Calculations on MgSiV2O8 [Amm2] with DFT-LDA yield a heat of formation of -2.52 eV/atom. With WC, we obtain for FeSi [Pm-3m] a heat of formation of -0.56 eV/atom. Experiment gives FeSi (P213) a formation enthalpy of -76.9 kJ/mol (298 K). With DFT (PBEsol), we obtain for Pb2CGe [P3m1] a heat of formation of 0.74 eV/atom. Calculations on ordered Hf0.25Zr0.75O2 [Pmmm] with MACE-MPA-0 (machine-learned potential) yield a heat of formation of -3.50 eV/atom. Calculations on ordered Hf0.4Zr0.6N [I4/mmm] with SevenNet-0 (machine-learned potential) yield a heat of formation of -1.74 eV/atom. With DFT (PBEsol), we obtain for ordered Hf0.25Ti0.75Se2 [Cm] a heat of formation of -0.99 eV/atom. With DFT (PBEsol), we obtain for WMoFeB2 [Cmmm] a heat of formation of -0.47 eV/atom. With optB88-vdW, we obtain for PdTe2 [Pa-3] a heat of formation of -0.27 eV/atom. In experiments on PdTe2 (P-3m1), the formation enthalpy is -0.2617 eV/atom (298.15 K, solution calorimetry). Calculations on Ni5ZnO8 [F-43m] with PBE+U yield a heat of formation of -1.13 eV/atom. Calculations on TiCoCu2Al2 [Amm2] with r2SCAN meta-GGA (remark: doubtful: it includes the strain energy of another functional's geometry) yield a heat of formation of -0.24 eV/atom. Calculations on Rb2SrSnIBr5 [Pmmm] with PET-OMat-S+D3(BJ) (machine-learned potential) yield a heat of formation of -1.74 eV/atom. With DFT (PBEsol), we obtain for Cu2FeSiTe4 [Fmm2] a heat of formation of 0.02 eV/atom. Calculations on W3VSi8 [P2/m] with DFT (PBEsol) yield a heat of formation of -0.47 eV/atom. Calculations on Ti2WMoSi4 [Pmm2] with MACE-MPA-0 (machine-learned potential) (remark: doubtful: it relaxed to a cell whose proportions differ from the given one's by over 8%) yield a heat of formation of -0.29 eV/atom. Calculations on CrTaS4 [P-6m2] with optB88-vdW yield a heat of formation of -1.07 eV/atom. Calculations on Y3Sc2InN6 [P3m1] with DFT (PBE) yield a heat of formation of -1.41 eV/atom.